perovskite BaTiO₃ with 3 Ba replaced by Ca in a supercell of 8 formula units (one SQS supercell at zero stress, Pmm2 symmetry, apc ≤ bpc ≤ cpc) was studied in LDA (remark: not checked against measurements; the perovskite cell's tilts and polarity may come from its cation order; includes local shifts around the defects), where its mean Ti polar displacement along the a axis equals 0.000 Å, its average polar displacement of Ti along b equals 0.000 Å and its mean Ti polar displacement along the c axis equals 0.173 Å. Within transition-state theory on HSE06-D3(BJ)//r2SCAN+rVV10, HfCl4 adsorbed on a full inhibitor layer of benzotriazole (bound by benzotriazole + NH2* → C6H4N3* + NH3; 3.4 per nm²), less one molecule per cell, on a-Si₃N₄ with 4.3 NH₂/nm² and 4.3 NH/nm² (1.16 nm² periodic slab, gas held at 10 Pa) (remark: not checked against measurements; one patch of a glass that a learned potential made; the slab has a lower form; with estimated vibrations) is found to have a log10 θeq of the intact molecule at 250 °C, neglecting reactions of -0.2. Si(nPr)(OMe)3 adsorbed on TiN(111), with a full layer of O in the places of the next N (undissociated, 0.68 molecules/nm²) was studied in r2SCAN+rVV10 (remark: an idealized termination; a bond of the surface opens), where its adsorbate charge state from Bader charge analysis (net charge, electron gain negative) equals 0.17 e and its adsorption-induced work function change equals -2.17 eV. gaseous SiBr(OMe)3⁺ (doublet, cation of: bromotrimethoxysilane) was studied in ωB97X-D3(BJ), where its d(Si–Br) equals 2.260 Å, its min. Si-O distance (centre to ligand) equals 1.574 Å, its longest center-to-ligand Si–O distance equals 1.664 Å, its θ_min(Br–Si–O) equals 80 degrees, its max. bond angle Br-Si-O equals 113 degrees and its smallest O–Si–O bond angle equals 112 degrees. the gas-phase reaction MoO2Br2 + SiH3NHSiH3 → MoO(N(SiH3)2)(OH)Br2 (second reactant: a molecular model of an imide bridge; surface modeled: silicon nitride) was studied in r2SCAN-D4//ωB97X-D3(BJ) (remark: not checked against measurements), where its ΔH‡ (298 K, singlet path, vs. separated reactants) equals 85.1 kJ/mol. S at the Σ9 (114)[1-10] symmetric tilt grain boundary in bcc Mo (interstitial, 4.75 solute atoms per nm²) was studied in LAK + Landauer transport (remark: the same calculation in r2SCAN missed its lab check on pure metals' clean boundaries; the solute changed the boundary's structure; may not be converged), where its solute-induced increase in specific grain boundary resistance equals 0.296 fΩ m², its AR equals 1.25 fΩ m², its average reflection probability R equals 59.8 % and its Landauer conductance divided by cross-sectional area equals 0.4766 ×10¹⁵ S/m². NCO⁻ formation from gaseous PCl₂(NCO) by electron-induced ion-pair dissociation, leaving PCl₂⁺ was studied in PBE0-D3(BJ)//ωB97X-D3(BJ) (remark: not checked against measurements), where its thermodynamic threshold energy at 0 K equals 8.81 eV. Within a collision-limit estimate on ωB97M(2)//PBE0-D3(BJ), the gas-phase reaction Se(OEt)2 → Se(OEt) + OEt (remark: not checked against measurements) is found to have an upper-bound log10 k(p→∞) at 200 °C, with k in s⁻¹ of -7.1, an upper-bound log10 k(p→∞) at 300 °C, with k in s⁻¹ of -2.3 and an upper-bound log10 k(p→∞) at 400 °C, with k in s⁻¹ of 1.0. the gas-phase dissociative ionization e⁻ + SiH2(OSiMe3) → SiH(OSiMe3)⁺ + H + 2 e⁻ was studied in B2GP-PLYP-D3(BJ)//ωB97X-D3(BJ) (remark: not checked against measurements), where its thermodynamic threshold energy at 0 K equals 10.27 eV. Within DD-r2SCAN, a Cu_Ga center in wurtzite gallium nitride (P6₃mc) (lowest-energy configuration for each charge state) (remark: not checked against measurements) is found to have a ΔV_rel (q = +1, EF = EV) of 0.6 Å³, a relaxation volume of the defect with charge +1, electron chemical potential at the CBM of 6.6 Å³, a sensitivity of the defect formation energy to biaxial tensile strain in the (001) plane, charge state +1, electron chemical potential at the VBM of -38 meV/% and a first derivative of the defect formation energy with respect to tensile strain, [100] uniaxial stress, q = +1, Fermi level pinned at the top of the valence band of -13 meV/%. Within HSE06 on r2SCAN geometries, an O atom (bonded to 2 In and 1 Ga; 3.98 Å from the defect) at an O vacancy holding one H (charge -1; as H on metal; the missing O was bonded to 3 In and 1 Ga; nearest metals Ga at 1.4 Å, In at 2.0 Å, In at 2.5 Å, In at 3.6 Å and Ga at 3.9 Å) in amorphous indium gallium zinc oxide with an atomic ratio of In:Ga:Zn = 3:1:1 (remark: such values missed their lab check; a learned potential made the glass; metals trap two of the electrons, and in HSE06 such forms are almost never as stable as charge +1) is found to have a nuclear quadrupole coupling constant C_Q of ¹⁷O of -3.09 MHz. monoclinic (P21/c) ZrO2 with Gd on 3.12% of the cation sites and Ta on 3.12% of the cation sites (stress-free, one quasi-random Zr30GdTaO64 cell) was studied in r2SCAN+rVV10 (remark: not checked against measurements), where its shortest edge length of the pseudo-cubic unit cell equals 5.132 Å, its intermediate axis length of the pseudocubic unit cell equals 5.239 Å and its maximum pseudocubic lattice parameter equals 5.288 Å. the gas-phase dissociative electron attachment e⁻ + MgCl(NHMe) → MgCl + NHMe⁻ was studied in ωB97M-V//ωB97X-D3(BJ) (remark: not checked against measurements), where its thermodynamic threshold energy at 0 K equals 2.79 eV. Within HSE06, Li hopping between interstitial positions in cubic boron nitride (path: the lowest for long-range travel, charge +1) (remark: not checked against measurements) is found to have a diffusion energy barrier of 1.82 eV, an activation volume for migration (positive when the barrier increases with pressure) of 1.0 Å³, a ∂Em/∂ε_biax in the (001) plane, tensile strain positive of -40 meV/%, a smallest signed change in migration barrier per unit tensile strain over all orientations, uniaxial stress along [110] of -75 meV/% and a maximum strain derivative of the migration barrier over orientations, uniaxial stress along [110] (tensile strain positive) of 35 meV/%. An S atom (bonded to 2 H, and to Ni of the surface) of intact adsorbed H2S on clean (110)-oriented NiAl surface (surface concentration Γ = 1.08 nm⁻²) was studied in RPBE ΔSCF on r2SCAN+rVV10 geometries (remark: its lab check passed, but had no case like this), where its S 2p3/2 XPS peak position on a Fermi-referenced binding-energy scale calibrated with one measured line equals 163.95 eV. the gas-phase dissociative electron attachment e⁻ + ZrCl2(OtBu) → ZrCl(OtBu) + Cl⁻ was studied in B2GP-PLYP-D3(BJ)//ωB97X-D3(BJ) (remark: not checked against measurements; a ground state's spin is unsure), where its thermodynamic threshold energy at 0 K equals 1.93 eV.